Q: What does GGA-PBEsol give for CuSn4 in Ccce (-2% uniaxial strain along [010])?
A: The V/N is 23 Å^3/atom.

Task: estimate the GW (G0W0@HSE06) result for AuI in C2/m, no. 12.
Answer: computed E$_{g}$ 2.4 eV

Task: estimate the GGA-PBEsol result for BaWSe$_{4}$ in I4$_{1}$/amd, no. 141 (+2% biaxial strain in the (001) plane, other dimensions held) (remark: doubtful).
Answer: ε$_{s}$ 11

Task: estimate the GGA-PBEsol result for Zn$_{3}$TeS$_{2}$ in I2$_{1}$2$_{1}$2$_{1}$, no. 24 (+3% biaxial strain in the (001) plane, other dimensions held) (remark: without LO-TO splitting).
Answer: highest phonon wavenumber at q = 0 (without LO–TO splitting) 292 cm⁻¹

Task: estimate the r²SCAN result for Rb2NaAlH6 in Fm-3m.
Answer: E$_{f}$ -0.3 eV atom⁻¹

Q: What does optB88-vdW give for BaSrCa2S8 in P2?
A: The average electron effective mass is 0.68 mₑ.

Task: estimate the r²SCAN result for Ag2ZnSiS3Se in Cm (on the lattice of Ag2CdSiS3Se).
Answer: computed E$_{g}$ 1.1 eV

Task: estimate the GFN1-xTB (tight binding) result for ZrWSSe3 in P3m1 (remark: doubtful: it relaxed to a cell whose proportions differ from the given one's by over 8%).
Answer: computed lowest direct bandgap 0.402 eV

Task: estimate the HSE result for SnCo$_{3}$Ge$_{2}$ in P6/mmm, no. 191.
Answer: computed E$_{g}$ 0.0 eV

Task: estimate the r²SCAN result for SrCoF$_{6}$ in R-3m, no. 166.
Answer: computed E$_{g}$ 0.7 eV

Q: What does GGA-PBEsol give for ZrPdGe in P-62m, no. 189?
A: The lowest Γ-point phonon frequency excluding acoustic modes (imaginary reported as negative) is 87.34 cm⁻¹.

Task: estimate the r²SCAN result for AlCo$_{3}$Ge$_{2}$ in P6/mmm, no. 191.
Answer: V/N 13 Å^3/atom